SrAlSi in P4/nmm; DFT-PBEsol; formation energy: -0.34 eV/atom
BaCuYSe$_{3}$ in P2$_{1}$/m; DFT-PBEsol; formation energy: -1.59 eV/atom
In$_{4}$Sb$_{3}$Se in I$\bar{4}$2m; DFT-r2SCAN; formation energy: -0.25 eV/atom
Cs$_{2}$Be$_{2}$Br$_{5}$Cl in Cm; MS2 (remark: doubtful: it includes the strain energy of another functional's geometry); formation energy: -1.59 eV/atom